compound  space group  case  theory  remark  result
RuY3Ba  Pmma, #51  -  PBEsol+DMFT  -  maximum long-time d-shell magnetic moment in the paramagnetic phase 0.025 μ_B; largest instantaneous d-shell moment m_inst 1.447 μ_B; effective mass enhancement 1.010
(10-10) AuPdPt2Mg4 surface  R-3m, #166  t_film = 3.9 Å  HSE06  -  work function 3.81 eV
InTi2N  R3m, #160  neutral boron interstitial defect, 28-atom supercell, referenced to the pure elements  SOGGA  doubtful: it includes the strain energy of another functional's geometry  formation enthalpy 1.84 eV
(100) Ga2AuPdCa surface  P4/nmm, #129  t_film = 8.4 Å  HSE06  doubtful: it includes the strain energy of another functional's geometry  surface energy per unit area 1.00 J/m^2
Mg3BN3  P63/m  (0001) surface, 11.2 Å film  HSE06  -  mean NN distance 1.742 Å; slab thickness between the outermost nuclei 9.228 Å; minimum interatomic distance 1.495 Å
RuZnO4  P2/c  -  optPBE-vdW  -  theoretical energy gap 0.00 eV
(10-10) Au3Sc4Ge surface  R-3m, #166  t_film = 5.5 Å  HSE06  -  theoretical energy gap 0.00 eV
CuAg3Au12  P4/mmm, #123  neutral vacant gold site (site 4 of 5), 32-atom supercell, referenced to the pure elements  r2SCAN+SOC  doubtful: it includes the strain energy of another functional's geometry  formation enthalpy 0.71 eV